Calculated properties

At the PET-MAD-S 1.6 (machine-learned potential) level, Ag2Al2S3Te (space group C2) shows a formation energy of -0.8 eV atom⁻¹.
At the HSE06 hybrid DFT level, Mg2CoSn (space group P63/mmc) (-0.5% biaxial strain in the (0001) plane) shows a calculated band gap of 0.0 eV.
At the GGA-PBEsol level, VCu2 intermetallic (space group Cmcm) shows an average DOS within approximately ±0.4 eV of the Fermi level of 0.948 states/eV per atom.
At the SevenNet-0 (machine-learned potential) level, Co8NiAg intermetallic (space group P3m1) ((11-20) biaxial strain, ε = +1%) shows an average volume per atom of 12 Å³/atom.
At the HSE06 hybrid DFT level, FMg6NSiSn (space group F-43m) (uniaxial strain ∥ [111]: -2.4%) shows an E(ε) − E(0) of 3.596 meV per atom and a σ_uniaxial (tensile > 0) of -3.004 GPa.
According to GGA-PBEsol, Fe2ZnSi (space group P4/mmm) (+1.5% uniaxial strain along [001]) has a mean strain normal to the load axis of -0.495 %.
According to rev-vdW-DF2, C7Ge8Si (space group P3m1) has a formation energy of 0.6 eV atom⁻¹.
According to r2SCAN meta-GGA, TaMn2AlB4 (space group Pmmm) has a bulk modulus K of 207 GPa.
According to HSE06 hybrid DFT, Gd2S3-type O3Y2 (uniaxial strain ∥ [010]: -3%) has a calculated band gap of 4.3 eV. In experiments on unstrained O3Y2 (Ia-3), the band gap is 5.6 eV (approximate value).
According to SevenNet-0 (machine-learned potential), the copper silver selenide Cu5AgSe (space group P4/mmm) has a bulk modulus K of 97 GPa.
According to Stillinger-Weber (force field), Cd3S2Se4Zn3 (space group P3m1) has a lowest Γ-point phonon frequency excluding acoustic modes (imaginary reported as negative) of 38.09 cm⁻¹.
According to AM05, La6HfSc2 intermetallic (space group C2/m) has an average DOS within approximately ±0.4 eV of the Fermi level of 1.429 states/eV per atom.